1. elementary step CH3N(CH2)NH2* + * → CH3N(CH)NH2* + H* on Ru(0001): rev-vdW-DF2 C-H distance in the transition state (breaking bond) 1.60 Å, magnitude of the transition state's imaginary frequency (rigid slab) 886 cm-1, net Bader charge on the adsorbate in the transition state -0.27 e, zero-point correction to the forward barrier -0.15 eV
2. amorphous In-Ga-Zn oxide (In:Ga:Zn = 10:1:1), O atom (bonded to 4 In; 2.99 Å from the defect) at an O vacancy holding two H (charge 0; as two H on metals; the missing O was bonded to 3 In and 1 Zn; nearest metals In at 2.1 Å, In at 2.2 Å, Zn at 2.3 Å, In at 3.1 Å and In at 3.2 Å): r²SCAN (remark: such values missed their lab check; a learned potential made the glass) quadrupole coupling C_Q of ¹⁷O -2.75 MHz, field-gradient asymmetry η 0.31
3. beta-Si3N4 (P63/m, No. 176), Ta interstitial (Ta_i), charge 0, spin 1/2, about S6 symmetry, nucleus: Ta with 6 N at 2.44 Å and 6 Si at 2.76 Å, part of the defect and with the most spin: PBEsol on HSE06 geometries (remark: transition-metal guests' couplings missed their lab check; the orbital term is left out, and may be large; the isotropic part lacks core polarization) axial ¹⁸¹Ta hyperfine coupling b (A∥ = a + 2b) 18.8 MHz
4. the second transition state in the aqueous cleavage of the Si-N bond of Si(NH2)3-NHSiH3 (a cluster model of silicon nitride) by NH2OH (by its O), 3 further explicit waters, etchant at 1 mol/L, associative path; at this point: H transfer: ωB97M-V/SMD//B3LYP-D4 Si-N Wiberg bond order (bond to the leaving group) 0.56, intrinsic atomic orbital charge on the central Si 1.72 e, intrinsic atomic orbital charge on the leaving N -1.02 e
5. first intermediate in the aqueous cleavage of the Si-O bond of SiF3-OSi(OH)3 (a cluster model of SiO2) by water (helped by NH4⁺), 3 further explicit waters, etchant at 1 mol/L, associative path; at this point: adduct: B3LYP-D4/C-PCM Si-O distance (bond to the leaving group) 1.628 Å
6. GaN (P63mc) with Se on 2.78% of the N sites (1.2×10²¹ cm⁻³), periodic array of neutral dopants, at the undoped r2SCAN lattice: r²SCAN (remark: not checked against measurements) change from spin-orbit coupling in the Fermi level's depth in the band (undoped host with as many electrons in rigid bands) 0.000 eV
7. gas-phase dissociative electron attachment e⁻ + CoCl(tmeda) → Co(tmeda)⁻ (as loosely held pieces) + Cl, tmeda: tetramethylethylenediamine: B2GP-PLYP-D3(BJ)//ωB97X-D3(BJ) (remark: not checked against measurements) thermochemical threshold energy at 0 K 5.13 eV
8. interstitial chlorine in amorphous indium gallium oxide (In:Ga = 1:2), where at net charge -1 it sits as a chloride ion forming a 2.38 Å Cl–Ga bond plus 2.55 Å and 2.75 Å Cl–In bonds, electron chemical potential at the CBM, referred to (1/2)Cl2: HSE06 (remark: a learned potential made the glass; not checked against measurements; one site in one model; includes a lasting rearrangement of the glass) formation energy (charge -1) -0.52 eV
9. amorphous 2:3:1 indium-gallium-zinc oxide, O atom (bonded to 1 In, 1 Ga and 2 Zn; 3.34 Å from the defect) at an O vacancy (charge 0; the missing O was bonded to 1 In and 3 Ga; nearest metals In at 1.8 Å, Ga at 2.0 Å, Ga at 2.3 Å, Ga at 2.3 Å and Zn at 3.5 Å): r²SCAN (remark: not checked against measurements; a learned potential made the glass; with the core hole its sign may differ) initial-state O 1s binding-energy shift (relative to its element's mean in the defect-free film) 0.43 eV, initial-state O 1s binding-energy shift (relative to the same atom without the defect) 0.39 eV
10. N at the Σ5 (001) twist grain boundary in fcc Cu, 1.56 solute atoms per nm²: PBEsol (remark: the same calculation in r2SCAN missed its lab check) segregation energy from its most stable site in bulk Cu (negative if bound) (most stable site) -0.65 eV
11. random zinc-blende GaAs0.75P0.25 alloy: r²SCAN mean Bader charge of Ga 0.81 e, mean Bader charge of P -0.91 e, mean Bader charge of As -0.78 e
12. Hf0.5Zr0.5O2 (polar orthorhombic Pca2₁) doped with Gd on 6.25% of the cation sublattice and charge-balanced by vacancies on 1.56% of O sites, film orientation (001), biaxial strain -3%, alloy model: one Hf15Zr15Gd2O63 SQS, domain state: single, tensor axes: 1 = long axis, 3 = P direction from the fluorite reference: r²SCAN (remark: not checked against measurements) elastic constant C11 445 GPa, elastic constant C22 381 GPa, elastic constant C33 421 GPa, elastic constant C23 152 GPa, elastic constant C13 144 GPa, elastic constant C12 206 GPa
13. sinoite (Si2N2O), Si-site Fe (Fe_Si), ground-state configuration in each charge state: HSE06 (remark: the supercell may bias an open shell's anisotropy; not checked against measurements) slope of the formation energy with tensile biaxial strain in the (001) plane (charge -1, Fermi level at the valence band top) -182 meV/%, slope of the formation energy with tensile strain under uniaxial stress along [100] (charge -1, Fermi level at the valence band top) -95 meV/%
14. rocksalt-structured MgO/BeO superlattice with (110) interfaces, bilayer period of 4 + 2 cation planes, mechanically free, symmetry P21: PBEsol (remark: not checked against measurements) lowest zone-center optical phonon (24-atom cell, no LO-TO splitting) 143 cm-1, highest zone-center optical phonon (24-atom cell, no LO-TO splitting) 1078 cm-1
15. the aqueous cleavage of the Si-O bond of Si(CH3)2(OH)-OSi(OH)3 (a cluster model of a low-k organosilicate) by acid hydrolysis with H3O⁺, 3 further explicit waters, etchant at 1 mol/L, associative path: r2SCAN-D4/SMD//B3LYP-D4 (remark: this method missed its lab check; the change with temperature is unreliable; probably too high, as the hydronium must stay beside the bond) log10 of the Eyring rate per bond in s⁻¹ (80 °C, 1 mol/L of etchant) -3.6, log10 of the Eyring rate per bond in s⁻¹ (160 °C, 1 mol/L of etchant) -2.4
16. the first intermediate in the aqueous cleavage of the Si-O bond of Si(OSiH3)2F-OSiH3 (a cluster model of SiO2) by F⁻, 3 further explicit waters, etchant at 1 mol/L, associative path; at this point: adduct: ωB97M-V/SMD//B3LYP-D4 Si-O Wiberg bond order (bond to the leaving group) 0.66, intrinsic atomic orbital charge on the central Si 1.93 e, intrinsic atomic orbital charge on the leaving O -1.00 e
17. amorphous Al2O3 (7.2 F nm⁻²), reaction Al(C2H5)* + F* + Zn(C2H5)2(g) → Al(C2H5)2* + ZnF(C2H5)(g) at a top Al atom (originally bonded to 2 O and 2 F), 1.11 nm² supercell: ωB97M-V//r2SCAN+rVV10 (remark: not checked against measurements; a state may be metastable; one patch of a glass that a learned potential made; the surface is metastable, as it has a lower form) reaction energy of the ligand's uptake 1.15 eV
18. cubic Y2O3 (Ia-3), interstitial Ru: HSE06 (remark: a lower state may be missing; this method missed its lab check on levels) zero phonon line (hole capture at charge +1) 3.63 eV, relaxation energy (hole capture at charge +1) 1.54 eV, mean phonon energy (hole capture at charge +1) 53 meV, lower bound on the Huang Rhys factor (hole capture at charge +1) 29.0, classical barrier to nonradiative capture (hole capture at charge +1) 0.71 eV, emission peak if radiative (hole capture at charge +1) 2.09 eV
19. Ge(111)-H surface, reaction Si3H8(g) + H* → SiH3* + Si2H6(g) (exchange with a surface group; the two bonds swap partners) at a surface Ge atom, 1.25 nm² supercell: RPBE//r2SCAN+rVV10 (remark: not checked against measurements) adsorption energy before reaction (negative if bound) 0.26 eV, reaction energy (from the separated reactants to the separated products) -0.15 eV, reaction energy (from the separated reactants to the adsorbed products, before desorption) -0.01 eV, desorption energy of the gaseous product -0.14 eV
20. dissociation of adsorbed NH3 into adsorbed NH2 and H on C-precovered Mo(321) (9.0 C atoms per nm²), supercell area of 1.11 nm²: RPBE//rev-vdW-DF2 (remark: the surface itself rearranges; the search may have missed a lower arrangement of the layer; may include a further rebuilding of the surface; any barrier to entering the layer is left out) energy of the transition state relative to the gas-phase reactant 0.25 eV
21. amorphous 1:3:2 indium-gallium-zinc oxide, O atom (bonded to 1 In, 1 Ga and 2 Zn; 2.72 Å from the defect) at interstitial H (charge +1; as a hydroxyl; nearest metals Zn at 2.4 Å, In at 2.4 Å, Zn at 2.5 Å, Zn at 2.7 Å and Zn at 2.7 Å): r²SCAN (remark: such values missed their lab check; a learned potential made the glass; the sign means little, as η is near 1) quadrupole coupling C_Q of ¹⁷O -2.87 MHz, field-gradient asymmetry η 0.94
22. aqueous conversion of [Ga(C2H8N2)(OH)(H2O)3]²⁺ (octahedral, singlet, ligand bound by 2 amine N) to [Ga(C2H9N2)(OH)2(H2O)2]²⁺ (trigonal bipyramidal, singlet, ligand bound by 1 amine N, protonated at amine N), balanced by liquid water; ligand, in any protonation state: ethylenediamine: r2SCAN-D4/SMD//B3LYP-D4 with no outer waters (remark: not checked against measurements) standard Gibbs energy change at 25 °C 9.8 kJ/mol
23. Na single atom on freestanding 1H-MoS2 (monolayer) with a 21.8° tilt grain boundary of 5-7 dislocation cores and S-S bonds: RPBE on r2SCAN+rVV10 geometries (remark: the same calculation in r2SCAN+rVV10 missed its lab check) binding energy (at its deepest site, against the free atom, positive if bound) 1.94 eV, energy relative to the free atom (at the transition state for passing through) 1.45 eV, energy relative to an adatom on the pristine sheet (at its deepest site) -1.07 eV, energy relative to an adatom on the pristine sheet (at the transition state for passing through) 2.32 eV
24. CH3CH2I adsorbed on the Rh(111) surface: RPBE//rev-vdW-DF2 (remark: the same calculation in rev-vdW-DF2 missed its lab check) adsorption energy (negative if bound) -0.32 eV, formation energy (against CH4(g), HI(g) and H2(g)) 1.15 eV
25. wurtzite AlN (P63mc), interstitial Cr, in the lowest form on its migration path: r²SCAN (remark: a rival form or path lies close; not checked against measurements) relaxation volume (charge +3, Fermi level at the valence band top) 10.9 Å³, relaxation volume (charge +3, Fermi level at the conduction band bottom) 31.2 Å³
26. pseudomorphic Cu on Ag(111), 2 monolayers: r2SCAN+rVV10 work function 4.45 eV, shortest distance from the first layer to substrate Ag 2.67 Å, Bader charge per atom of the first layer 0.08 e, magnitude of the top layer's Hirshfeld spin moment per atom 0.00 μB, top layer's d-band centre relative to the Fermi level -2.14 eV
27. SiH3Cl* on the Si-terminated RhSi(011) surface (MnP structure type, axes b < a < c): optB88-vdW//rev-vdW-DF2 (remark: the same calculation in rev-vdW-DF2 missed its lab check on binding energies; some starts fell apart, so it may be short-lived) harmonic free energy of adsorption at 10 Pa (200 °C) 0.60 eV, harmonic free energy of adsorption at 10 Pa (300 °C) 0.84 eV, harmonic free energy of adsorption at 10 Pa (400 °C) 1.07 eV
28. Mg-Nb co-doped wurtzite GaN with 8.33% Mg and 4.17% Nb on the cation sites, stress-free, Ga42Mg4Nb2N48 SQS supercell, one configuration, monodomain: PBEsol (remark: not checked against measurements) piezoelectric constant e33 0.90 C/m², piezoelectric constant e31 -0.42 C/m², piezoelectric constant e15 -0.28 C/m², piezoelectric constant e31,f of a clamped film -0.69 C/m²
29. amorphous InGaZnO4, O atom (bonded to 1 In, 1 Ga and 1 Zn; 3.54 Å from the defect) at an O vacancy holding two H (charge +2; as one H on metal and a hydroxyl; the missing O was bonded to 2 Ga and 1 Zn; nearest metals Ga at 2.0 Å, Zn at 2.1 Å, Ga at 2.5 Å, Ga at 3.1 Å and In at 3.4 Å): r²SCAN (remark: not checked against measurements; a learned potential made the glass; without the cell's charged background, about 0.2 eV higher per unit of positive charge; with the core hole its sign may differ) initial-state O 1s binding-energy shift (relative to its element's mean in the defect-free film) -0.01 eV, initial-state O 1s binding-energy shift (relative to the same atom without the defect) 0.17 eV
30. H-covered 4H-SiC(000-1) with bilayer steps, loss peak (mostly the Si-H stretch of SiH bonded to three C) in the infrared difference spectrum (after less before, reacting groups only, field normal to the surface, 20 cm-1 line width) of the step H* + H* → H2(g) (at two neighbouring atoms of a step's edge (Si-H and Si-H); with very narrow terraces), 2.6 nm² cell: r2SCAN+rVV10 (remark: the product may have lower forms) harmonic wavenumber 2137 cm-1
31. Σ17 (334)/[1-10] symmetrical tilt grain boundary in fcc iridium: LAK + Landauer transport (remark: the same calculation in r2SCAN missed its lab check) specific resistance 0.457 fΩ m², mean electron reflection probability 46.3 %, Landauer conductance per area 1.013 ×10¹⁵ S/m²
32. amorphous 5:1:6 indium-gallium-zinc oxide, 11 O atoms (those within 4 Å of the defect) at an O vacancy (charge +2; the missing O was bonded to 4 In; nearest metals In at 1.7 Å, In at 2.1 Å, In at 2.3 Å, In at 2.5 Å and Zn at 3.2 Å): r²SCAN (remark: not checked against measurements; a learned potential made the glass; includes a lasting rearrangement of the glass; without the cell's charged background, about 0.2 eV higher per unit of positive charge) mean initial-state O 1s binding-energy shift (relative to the same atoms without the defect) 0.25 eV